Simulation summary

Task: estimate the WC result for the tantalum niobium germanide Ta₂NbGe₆ (C222, No. 21) (+3% biaxial strain in (010), no Poisson relaxation).
Answer: density of states within about 0.2 eV of the Fermi energy 0.403 states/eV per atom

Q: What does PBEsol give for AlGa₃N₂Sb₂ (Cm, No. 8)?
A: The density of states within about 0.2 eV of the Fermi energy is 0.196 states/eV per atom.

Task: estimate the PBEsol result for the Ti-Cu compound TiCu (P-6m2, No. 187).
Answer: density of states within about 0.2 eV of the Fermi energy 1.073 states/eV per atom and Fermi velocity averaged over the Fermi surface 2.931 10⁵ m/s

Task: estimate the PW91 result for the manganese cobalt germanide Mn₃Co₃Ge₂ (Amm2, No. 38).
Answer: density of states within about 0.2 eV of the Fermi energy 1.112 states/eV per atom, spin polarisation of the electronic states near the Fermi level -13.16 % and largest atomic spin magnetic moment 1.910 μB

Q: What does RPBE give for the chromium titanium hafnium nitride CrTiHfN₃ (I4mm, No. 107)?
A: The density of states within about 0.2 eV of the Fermi energy is 0.372 states/eV per atom, the spin polarisation of the electronic states near the Fermi level is -5.62 % and the largest atomic spin magnetic moment is 2.381 μB.

Q: What does rev-vdW-DF2 give for WRu2 (Fd-3m)?
A: The density of states within about 0.2 eV of the Fermi energy is 1.298 states/eV per atom.

Q: What does LDA give for B2 RuTi?
A: The density of states within about 0.2 eV of the Fermi energy is 0.263 states/eV per atom and the Fermi velocity averaged over the Fermi surface is 7.074 10⁵ m/s.

Q: What does LDA give for the hafnium titanium silicide HfTi₃Si₄ (Pm, No. 6) (-2% (001) biaxial strain)?
A: The density of states within about 0.2 eV of the Fermi energy is 0.310 states/eV per atom.

Task: estimate the PBEsol+D3(BJ) result for the lithium copper fluoride LiCuF₂ (P4/mmm, No. 123) (remark: doubtful: it relaxed to a cell whose proportions differ from the given one's by over 8%).
Answer: density of states within about 0.2 eV of the Fermi energy 0.197 states/eV per atom and Fermi velocity averaged over the Fermi surface 2.055 10⁵ m/s

Task: estimate the LDA result for AlC₂Hf₄Si (Pm, No. 6) (P = 20 GPa).
Answer: density of states within about 0.2 eV of the Fermi energy 0.258 states/eV per atom

Q: What does revPBE give for the Nb-Mo-Al compound Nb₃Mo₃Al₂ (R32, No. 155) (+2% (0001) biaxial strain)?
A: The density of states within about 0.2 eV of the Fermi energy is 0.966 states/eV per atom, the ΔE vs. the undeformed cell is 10.60 meV atom⁻¹ and the average in-plane normal stress (+ tensile, − compressive) is 5.124 GPa.

Q: What does r²SCAN give for the Ag-In compound AgIn (Pm-3m, No. 221)?
A: The density of states within about 0.2 eV of the Fermi energy is 0.370 states/eV per atom and the Fermi velocity averaged over the Fermi surface is 12.46 10⁵ m/s.

Task: estimate the r²SCAN result for ZrPtSi4 (Amm2) (at 6 GPa).
Answer: density of states within about 0.2 eV of the Fermi energy 0.417 states/eV per atom

Task: estimate the PBEsol result for EuGeN₂ (P3m1, No. 156) (+1% (0001) biaxial strain) (remark: doubtful).
Answer: density of states within about 0.2 eV of the Fermi energy 0.904 states/eV per atom and spin polarisation of the electronic states near the Fermi level 86.88 %

Q: What does AM05 give for MgSiPAs (R3m) (-1.5% biaxial strain in the (0001) plane)?
A: The density of states within about 0.2 eV of the Fermi energy is 0.384 states/eV per atom and the Fermi velocity averaged over the Fermi surface is 3.732 10⁵ m/s.

Q: What does PBE give for the platinum indium arsenide Pt₆InAs (P4/mmm, No. 123)?
A: The density of states within about 0.2 eV of the Fermi energy is 0.687 states/eV per atom.